Calculated properties

When tin replacing oxygen (Sn<sub>O</sub>) in IrO<sub>2</sub> (space group P4<sub>2</sub>/mnm, No. 136) (rich limits set by the pure elements or spontaneous vacancies, ignoring other compounds) is calculated with RPBE on r2SCAN geometries (remark: not checked against measurements), the defect formation energy of dissolved Sn, Ir-rich chemical potentials, bulk Sn reference is 4.82 eV and the defect formation energy of dissolved Sn, O-rich chemical potentials, bulk Sn reference is 5.73 eV.
When cobalt replacing tantalum (Co<sub>Ta</sub>) in TaN (space group P-62m, No. 189) (the lowest of the inequivalent sites) is calculated with RPBE on r2SCAN geometries (remark: not checked against measurements; may not be converged with the cell's size), the heat of solution of cobalt (references: bulk Co and bulk Ta) is 2.85 eV.
We ran r2SCAN+rVV10 on one Kr atom in amorphous Ta<sub>2</sub>O<sub>5</sub> network (at one cell's lowest site, centred 3.22 Å from the nearest atom of the undisturbed glass, closest contact Kr to O 3.25 Å) (remark: not checked against measurements; a learned potential made the glass) and found that its incorporation energy relative to the isolated gas species (negative if bound) is -0.37 eV and its ΔZPE of dissolution is 0.01 eV.
When beryllium at an interstitial site (Be<sub>i</sub>) in Ta<sub>2</sub>N (space group P-31m, No. 162) is calculated with RPBE on r2SCAN geometries (remark: not checked against measurements), the Be defect formation energy (reference: elemental bulk Be) is 2.19 eV.
We ran RPBE on r2SCAN geometries on tungsten replacing ruthenium (W<sub>Ru</sub>) in Ru<sub>2</sub>Al<sub>3</sub> (space group I4/mmm, No. 139) (rich limits set by the pure elements or spontaneous vacancies, ignoring other compounds) (remark: not checked against measurements) and found that its defect formation energy of dissolved W, Ru-rich chemical potentials, bulk W reference is 2.34 eV and its defect formation energy of dissolved W, Al-rich chemical potentials, bulk W reference is 0.66 eV.
When one Ne atom in amorphous ZnSnO<sub>3</sub> network (at one cell's lowest site, centred 2.23 Å from the nearest atom of the undisturbed glass, closest contact Ne to O 2.47 Å) is calculated with r2SCAN on r2SCAN+rVV10 geometries (remark: not checked against measurements; a learned potential made the glass; a lower site may be missing), the incorporation energy relative to the isolated gas species (negative if bound) is 0.69 eV.
We ran PBE0-D3(BJ) on r2SCAN+rVV10 geometries on one H2O molecule in amorphous SnO<sub>2</sub> network (at one cell's lowest site, centred 2.27 Å from the nearest atom of the undisturbed glass, closest contact H to O 1.40 Å) (remark: not checked against measurements; a learned potential made the glass; for the intact gas, which may also react with the glass) and found that its incorporation energy relative to the isolated gas species (negative if bound) is -0.60 eV.
We ran RPBE on rescaled r2SCAN geometries on interstitial Br in TiAl (space group P4/mmm) (most stable site, Br next to 2 Al and 4 Ti, host Al displaced off the lattice sites, Br taken from Br2 gas) (remark: not checked against measurements; run without spin, though r2SCAN would give the crystal moments) and found that its solution energy without ZPE correction is 3.96 eV and its impurity solution energy after r2SCAN zero-point correction is 3.99 eV.
We ran optB86b-vdW on r2SCAN geometries on iridium replacing nitrogen (Ir<sub>N</sub>) in VN (space group P-6m2, No. 187) (remark: not checked against measurements; may not be converged with the cell's size) and found that its Ir impurity formation energy, referenced to bulk Ir and N<sub>2</sub> is 9.97 eV.
When interstitial Au in amorphous MoN (relaxed from the largest voids, mean over sites) is calculated with RPBE on r2SCAN geometries (remark: not checked against measurements; a learned potential made the glass), the solution energy with respect to elemental bulk Au is 1.92 eV.
We ran RPBE on r2SCAN geometries on Na on Mo's site in Mo3Al (space group Pm-3n) (remark: not checked against measurements) and found that its heat of solution of sodium (references: bulk Na and bulk Mo) is 3.83 eV.
We ran optB86b-vdW on r2SCAN geometries on Ga on Hf's site in HfC (space group Fm-3m) (rich limits set by the pure elements or spontaneous vacancies, ignoring other compounds) (remark: not checked against measurements) and found that its defect formation energy of dissolved Ga, Hf-rich chemical potentials, bulk Ga reference is 5.25 eV and its defect formation energy of dissolved Ga, C-rich chemical potentials, bulk Ga reference is 3.83 eV.
When an interstitial W atom in organosilicate glass (SiCOH) with one methyl per three Si atoms (charge +2, Fermi level at mid-gap, mean over cells' lowest sites) is calculated with r2SCAN+rVV10 on r2SCAN geometries (remark: not checked against measurements; the glass is a bond-switching model), the solution energy with respect to elemental bulk W is 7.11 eV and the solution energy referenced to the isolated W atom is -1.24 eV.
We ran RPBE on r2SCAN geometries on potassium at a substitutional site (K<sub>Re</sub>) in Re (space group P6<sub>3</sub>/mmc, No. 194) (remark: not checked against measurements; may not be converged with the cell's size) and found that its K defect formation energy (reference: elemental bulk K) is 7.97 eV.
When In on Ti's site in TiAlN2 (space group I41/amd) (an ordered alloy) is calculated with RPBE on r2SCAN geometries (remark: not checked against measurements), the heat of solution of indium (references: bulk In and bulk Ti) is 5.39 eV.
When magnesium replacing rhodium (Mg<sub>Rh</sub>) in RhSi (space group Pnma, No. 62) (rich limits set by the pure elements or spontaneous vacancies, ignoring other compounds) is calculated with RPBE on r2SCAN geometries (remark: not checked against measurements), the defect formation energy of dissolved Mg, Rh-rich chemical potentials, bulk Mg reference is 1.94 eV and the defect formation energy of dissolved Mg, Si-rich chemical potentials, bulk Mg reference is 0.36 eV.
We ran rev-vdW-DF2 on r2SCAN+rVV10 geometries on one HCl molecule in amorphous SiO<sub>2</sub> structure of typical density obtained via bond-switching moves (at one cell's lowest site, centred 3.26 Å from the nearest atom of the undisturbed glass, closest contact H to O 2.01 Å) (remark: not checked against measurements; the glass is a bond-switching model) and found that its incorporation energy relative to the isolated gas species (negative if bound) is -0.44 eV.
We ran optB86b-vdW on r2SCAN geometries on Be on Ni's site in Ni3Si (space group Pm-3m) (rich limits set by the pure elements or spontaneous vacancies, ignoring other compounds) (remark: not checked against measurements) and found that its defect formation energy of dissolved Be, Ni-rich chemical potentials, bulk Be reference is -0.24 eV and its defect formation energy of dissolved Be, Si-rich chemical potentials, bulk Be reference is -0.84 eV.
When germanium replacing nitrogen (Ge<sub>N</sub>) in Ti<sub>2</sub>AlN (space group P6<sub>3</sub>/mmc, No. 194) is calculated with r²SCAN (remark: not checked against measurements), the Ge impurity formation energy, referenced to bulk Ge and N<sub>2</sub> is 6.48 eV.
We ran optB86b-vdW on r2SCAN geometries on silver at an interstitial site (Ag<sub>i</sub>) in TaB<sub>2</sub> (space group P6/mmm, No. 191) (remark: not checked against measurements; it pushes an atom of B off its site) and found that its Ag defect formation energy (reference: elemental bulk Ag) is 9.22 eV.
We ran PBEsol on rescaled r2SCAN geometries on oxygen at an interstitial site (O<sub>i</sub>) in NiSi<sub>2</sub> (space group Fm-3m, No. 225) (most stable site, O next to 2 Si and 1 Ni, O taken from O2 gas) (remark: not checked against measurements) and found that its solution energy without ZPE correction is -0.99 eV and its impurity solution energy after r2SCAN zero-point correction is -0.94 eV.
When B at a vacancy trap on the W sublattice of WC (space group P-6m2, No. 187) (B next to 2 C, including the vacancy's formation, B taken from B2H6 with release of H2, removed W referred to the pure element) is calculated with r2SCAN+rVV10 on rescaled r2SCAN geometries (remark: not checked against measurements), the solution energy without ZPE correction is 5.59 eV and the impurity solution energy after r2SCAN zero-point correction is 5.27 eV.
When rhenium replacing titanium (Re<sub>Ti</sub>) in TiSi<sub>2</sub> (space group Fddd, No. 70) is calculated with optB86b-vdW on r2SCAN geometries (remark: not checked against measurements), the heat of solution of rhenium (references: bulk Re and bulk Ti) is 0.55 eV.
We ran r²SCAN on interstitial H in TiTaN2 (space group I41/amd) (most stable site, H next to 2 Ta and 2 Ti and 4 N, H taken from H2 gas) (remark: not checked against measurements; the real crystal is probably full of vacancies, unlike this ideal one) and found that its solution energy without ZPE correction is 1.93 eV and its ZPE-corrected solution energy is 2.08 eV.